Q: What does HSE06 on r2SCAN geometries give for the 108 O atoms in amorphous In2O3 (defect-free, quenched sample 1) (remark: such values missed their lab check; a learned potential made the glass)?
A: The all-site mean magnitude of C_Q (e²qQ/h) for ¹⁷O is 3.25 MHz, the mean absolute ¹⁷O C_Q of the 36 OM3 sites (M = metal) is 4.59 MHz and the mean absolute ¹⁷O C_Q of the 72 OM4 sites (M = metal) is 2.58 MHz.

Q: What does scalar-relativistic CCSD(T) give for the Ne + Bi system (two neutral atoms in free space) (ΔE = E_pair − ΣE_atom, lowest electronic state identified) (remark: not checked against measurements)?
A: The energy relative to the separated atoms at R = 0.8 Å is 270.3 eV.